Simulation summary

According to transition-state theory on r2SCAN+rVV10, MoCl5 adsorbed on a full inhibitor layer of acetic acid (bound by AcOH + OH* → C2H3O2* + H2O; 3.4 per nm²) on OH-terminated amorphous SiO2 (4.1 OH nm⁻²) (1.45 nm² supercell, gas pressure 10 Pa) (remark: not checked against measurements; one patch of a glass that a learned potential made; the slab has a lower form; with estimated vibrations) has a log10 of the equilibrium fractional coverage by the intact molecule at 400 °C, ignoring reactions of -5.1. According to transition-state theory on rev-vdW-DF2//r2SCAN+rVV10, methoxo(methyl)bis(methylcyclopentadienyl)hafnium adsorbed on a full inhibitor layer of butylphosphonic acid (bound by BuPO3H2 → PC4H10O3* + ½ H2; 5.4 per nm²) on clean (111) facet of Cu (1.48 nm² supercell, gas pressure 10 Pa) (remark: not checked against measurements; with estimated vibrations) has a log10 of the equilibrium fractional coverage by the intact molecule at 250 °C, ignoring reactions of -11.0.